single W adatom on Ta(110) with Ti in a quarter of its top layer
functional: GGA-PBEsol
remark: the added element's arrangement is assumed
distance to the nearest Ta atom (at its lowest site): 2.47 Å
height above the clean surface's outermost atom (at its lowest site): 1.65 Å
Bader charge (at its lowest site): -0.65 e
magnitude of its Hirshfeld spin moment (at its lowest site): 0.00 μB

GaP(110) at zero adsorbate coverage, etch step CHF3(g) → CHF2 (on 1 P) + F (on 1 Ga) (CHF3 breaking its C-F bond), 1.25 nm² cell
functional: r2SCAN+rVV10
zero-point correction to the activation barrier (from the adsorbed state): -0.04 eV
zero-point correction to the transition-state energy (relative to the separated reactants): -0.03 eV
zero-point correction to the adsorption energy before reaction: 0.02 eV
zero-point correction to the reaction energy (from the separated reactants to the product): -0.02 eV

GaN(0001) with Cl at three quarters of a monolayer relative to the top Ga layer, etch step *GaCl + *N + HF(g) + H2O(g) → *GaCl-F + *N-H + H2O(g), where F is shared with Ga and Ga (HF splitting its H-F bond over GaCl and N, with H2O as the proton's relay), at a site where one N atom starts bonded to Ga at 1.93, Ga at 1.94, Ga at 1.95, Ga at 1.98 Å, 1.05 nm² cell
functional: r2SCAN+rVV10
remark: other bonds change too; the polar slab has an unscreened field
zero-point correction to the co-adsorption energy of both molecules before reaction: 0.17 eV

aminated m-HfO$_{2}$(001) (3.8 μ-NH$_{2}$ nm⁻², 3.8 μ-OH nm⁻²), surface Hf atom (bonded to 5 O and N, and to O of the adsorbate; 1.1 Å below the adsorbate-free surface's top heavy atom) beside intact adsorbed O3, coverage 0.95 per nm²
functional: r2SCAN on r2SCAN+rVV10 geometries
remark: the surface is metastable, as it has a lower form; at best metastable, as a reacted form is lower; a bond of the surface opens
Bader charge of Hf (ground state): 2.60 e
Bader charge of Hf (with the core hole, counting its charge): 2.72 e

siloxane-reconstructed bare α-quartz SiO$_{2}$(0001) after addition of HF at 7.0 nm⁻², recoil ejection of H2O from the surface, kick along the outward normal to the group H2O as a whole, which has no covalent bonds to the surface and whose O lies 0.60 Å below the highest atom, 1.44 nm² cell at 0 K
functional: r2SCAN molecular dynamics
remark: not checked against measurements; may be off, as the trajectory didn't conserve energy well; the threshold for a recoil of one of its atoms alone could be quite different
threshold recoil energy: 0.818 eV
ratio of the threshold recoil energy to the frozen-atom removal energy: 1.03

m-zirconia, Ga–Ga complex ($\mathrm{Ga_{Zr}}$–$\mathrm{Ga_{Zr}}$), charge -1, spin 1/2, about C1 symmetry, nucleus: O with 4 Zr at 2.15 to 2.29 Å, 2.85 Å from the atom with the most spin
functional: DD-PBE0 on HSE06 geometries
remark: this charge is never the stable one
isotropic ¹⁷O hyperfine coupling a: -3.10 MHz
axial ¹⁷O hyperfine coupling b (A∥ = a + 2b): -2.93 MHz
quadrupole coupling eQVzz/h of ¹⁷O: 0.66 MHz
net spin on the atom (in its Voronoi cell): 0.014 electrons

4H-silicon carbide, C–Ti complex ($\mathrm{C_{Si}}$–$\mathrm{Ti_{Si}}$), 4H polytype, charge 0, on the Si site with 4 C at 1.88 to 1.89 Å
functional: r²SCAN
Bader charge of C (one atom 1.0 Å from the defect's centre): -1.77 e
Bader charge of C (one atom 1.5 Å from the defect's centre): 0.10 e
Bader charge of C (one atom 2.2 Å from the defect's centre): -2.01 e
Bader charge of C (one atom 2.3 Å from the defect's centre): -2.02 e
Bader charge of C (one atom 2.5 Å from the defect's centre): -2.51 e
Bader charge of C (one atom 2.6 Å from the defect's centre): -2.50 e

InGaZnO4 [P2/m], Si on Ga's site next to Zn on Ga's site, with its cations ordered, net spin 1 μB at charge +1 and 0 μB at charge 0
functional: DD-r2SCAN
remark: the carrier changes its orbital on the way; from an extrapolated curve; such barriers missed their lab check, and real ones can be far lower
classical capture barrier from the configuration-coordinate curves (hole capture at charge 0): 0.00 eV

(111) surface of germanium with every outermost atom terminated by a single hydrogen atom, etch step (*Ge)GeH2(OH) + HCl(g) → *GeH + GeH2Cl(OH)(g) (HCl breaking the last Ge-Ge back bond), 1.25 nm² cell
functional: HSE06-D3(BJ)//r2SCAN+rVV10
remark: its k-points omit Γ, so the gap may be too wide
lowest unoccupied level of the slab (after the step, with any gaseous product gone, relative to vacuum): -3.05 eV

gas-phase ion-pair formation e⁻ + GeH2(NMe2)2 → GeH2(NMe2)⁻ + NMe2⁺ (rearranged) + e⁻
functional: PBE0-D3(BJ)//ωB97X-D3(BJ)
remark: not checked against measurements
thermochemical threshold energy at 0 K: 7.28 eV

bixbyite scandium oxide, Zr on the Sc site ($\mathrm{Zr_{Sc}}$), charge -1, on the Sc site with 6 O at 2.08 to 2.16 Å, atom: Zr with 6 O at 2.07 to 2.35 Å, part of the defect
functional: r2SCAN ΔSCF
remark: such values missed their lab check, which had only other elements
core-level Zr 3d binding-energy shift (relative to Zr on Sc's site at charge +1): -1.92 eV
initial-state part of the Zr 3d shift (relative to Zr on Sc's site at charge +1): -1.17 eV
final-state (screening) part of the Zr 3d shift (relative to Zr on Sc's site at charge +1): -0.75 eV

elementary step N$_{2}$H$_{4}$* → NH$_{2}$NH* + H* on Ru(10$\bar{1}$5) precovered with 1.8 cyclopentadienyl groups per nm², 1.69 nm² cell
functional: harmonic transition-state theory on r2SCAN+rVV10//rev-vdW-DF2
remark: the same calculation in rev-vdW-DF2 missed its lab check on clean surfaces' barriers
log10 of the forward rate constant in s⁻¹ (200 °C): 7.8
log10 of the forward rate constant in s⁻¹ (300 °C): 8.8
log10 of the forward rate constant in s⁻¹ (400 °C): 9.5
log10 of the backward rate constant in s⁻¹ (300 °C, per site at unit coverages): 2.3

α-alumina, As on the Al site ($\mathrm{As_{Al}}$), net spin 1 μB at charge -1 and 0 μB at charge -2
functional: DD-r2SCAN + one-dimensional multiphonon theory with HSE06 coupling
remark: such values missed their lab check badly, and real capture can be far faster
direct multiphonon capture cross-section at 300 K (electron capture at charge -1): 1.3e-20 cm²

clean p(2×2)-reconstructed Si(100) surface with asymmetric dimers, band of the bend of CH bonded to two C and Hf (mixed with the skeletal bend at CH bonded to two C and Hf; the 6th highest in wavenumber of 6 such; 4 modes per cell) at the reacting site after the step HfCp(NMe2)3 → Hf(C5H5)(NMe2)2* + NMe2*, 1.2 nm² cell
functional: GGA-PBEsol
remark: not checked against measurements; the product may have lower forms
infrared intensity (per cell, field normal to the surface): 8.2 km/mol

fcc Ir(111) / melt-quenched Ti$_{3}$SiN$_{4}$ (≈ 10 Å) / fcc Ir(111) trilayer, mean of 3 small samples, listed from the bottom up, close-packed rows parallel, the two leads aligned
functional: r2SCAN + Landauer transport
remark: this method missed its lab check on sharp joins of pure metals; a learned potential made the glass; the film has at least partly crystallized
specific resistance: 17.8 fΩ m²

cobalt disilicide [Fm$\bar{3}$m, no. 225], Ga interstitial ($\mathrm{Ga_{i}}$)
functional: r²SCAN
remark: not checked against measurements; a lower, disordered structure isn't counted; it pushes an atom of Co off its site
solution energy (against bulk Ga): 1.70 eV